[HSE06 on r2SCAN geometries] Ga-Zn-O in the amorphous phase (Ga:Zn at. ratio 1:1), Zn atom (neighbours O at 1.93, 1.94, 1.96 and 2.28 Å; nearest metal Zn at 2.84 Å; 2.06 Å from the defect) at an O vacancy (charge +1; the missing O was bonded to 1 Ga and 3 Zn; nearest metals Zn at 1.9 Å, Zn at 2.0 Å, Zn at 2.1 Å, Ga at 2.1 Å and Ga at 3.2 Å) (remark: a learned potential made the glass; this form is never the stable one in HSE06): s-projected atomic spin population (PAW sphere) = 0.016 electrons, p-orbital spin population in the atom's PAW sphere = 0.017 electrons, l = 2 spin population in the atom's PAW augmentation sphere = 0.006 electrons
[harmonic transition-state theory on RPBE//rev-vdW-DF2] the reaction Ru(C2H5)Cp(CO)2* + O* → Ru(CH3CH)Cp(CO)2* + OH* on Ru(0001): base-10 logarithm of the per-site forward rate constant in s⁻¹ at 200 °C and unit coverages = -0.7, base-10 logarithm of the per-site forward rate constant in s⁻¹ at 300 °C and unit coverages = 1.7, base-10 logarithm of the per-site forward rate constant in s⁻¹ at 400 °C and unit coverages = 3.4, log10 kb (s⁻¹ per site, unit coverages) at 300 °C = 3.8
[binary-encounter-Bethe (BEB) theory on Hartree-Fock orbitals with an ωB97M-V threshold] gaseous tBuI, name: tert-butyl iodide (remark: not checked against measurements): maximum total electron ionization cross section σ_max = 16.1 Å², energy of the electron-impact ionisation cross-section maximum = 66 eV
[r2SCAN ΔSCF on r2SCAN+rVV10 geometries] bare (110) surface of rutile SnO2, O atom (in ClMoO2; bonded to Mo) of the adsorbed product of the step MoO2Cl2 → MoO2Cl* + Cl*, coverage = 0.78/nm2 (remark: its lab check passed, but had no case like this; the product may have lower forms; less sure, as electrons probably drifted into a level that the hole pulls down): binding energy Eb of the oxygen 1s level with respect to the vacuum level of the surface without adsorbates (calibrated to one measured line) = 537.56 eV, O 1s binding energy shift relative to the substrate peak = 0.62 eV, O 1s XPS shift due to final-state effects, measured from the substrate's own peak = -0.32 eV
[r2SCAN] 3C-SiC (space group F-43m) doped with 1.5×10²¹ cm⁻³ Ge occupying 3.12% of the C sites, neutral dopants in a periodic supercell, undoped r2SCAN lattice parameters, without SOC (remark: not checked against measurements): dopant scattering strength for electrons 0.00 eV from the band edge at scattering vector 1.44 Å⁻¹, as rms matrix element times cell volume = 60 eV Å³
[HSE06-D3(BJ)//r2SCAN+rVV10] HfF4 bulk in C2/c, etch reaction HfF4(s) + 2 H2(g) → HfH2F2(g) + 2 HF(g) (remark: only r2SCAN+rVV10 has a lab check's verdict): overall reaction energy, normalised to the number of atoms removed = 6.48 eV
[ωB97M-V//ωB97X-D3(BJ)] gas-phase reaction HfCp2Cl2 + SiH(NH2)3 → HfHCp2Cl + SiCl(NH2)3, second reactant: a molecular model of a hydride on nitride; surface modeled: silicon nitride: Eckart tunneling coefficient of the highest-lying transition state at 100 °C = 1, Eckart tunneling coefficient of the highest-lying transition state at 200 °C = 1, Eckart tunneling coefficient of the highest-lying transition state at 300 °C = 1, Eckart tunneling coefficient of the highest-lying transition state at 400 °C = 1
[PBE0-D3(BJ)//ωB97X-D3(BJ)] the gas-phase dissociation SiH2(AsH3) → SiH2 + AsH3 (remark: not checked against measurements): BDE(0 K) = 0.98 eV